First-principles data

In3Ga5Al2As10 (Pm); GGA-PBE; E_form -0.32 eV per atom
Na3BP2 (P21/c); PET-OMat-S (machine-learned potential); E_form -0.35 eV per atom
CLaRe2Si (Cmcm, #63); GGA-PBE; E_form -0.43 eV per atom
tetragonal scheelite bismuth vanadate; AM05 (remark: doubtful: it includes the strain energy of another functional's geometry); E_form -2.00 eV per atom
L11 CuNi; PW91 (remark: doubtful: it includes the strain energy of another functional's geometry); E_form 0.04 eV per atom
NaSbSe2 (Fd-3m, #227); revPBE+D3(BJ) (remark: doubtful: it includes the strain energy of another functional's geometry); E_form -0.65 eV per atom
BaHf2O6Sr (I-42m, #121); BLYP; E_form -3.50 eV per atom
L12 In3Sc; GGA-PBEsol; E_form -0.37 eV per atom